Calculated properties

When the reaction O-Ru(EtCp)* + H2O + H2O → O-Ru(OH)* + EtCpH + H2O (co-reactant's ligand exchange; following O-H* + Ru(EtCp)(dmpd) → O-Ru(EtCp)* + Hdmpd; the grafted Ru is bonded to one O and one OH of the surface; dmpd = 2,4-dimethylpentadienyl) on α-cristobalite SiO2(101) with 4.9 Q3 silanols (single Si-OH) per nm² (1.63 nm² surface cell) is calculated with ωB97M-V//r²SCAN+rVV10 (remark: not checked against measurements), the adsorption energy of both molecules together, before reaction, negative if bound is -1.54 eV.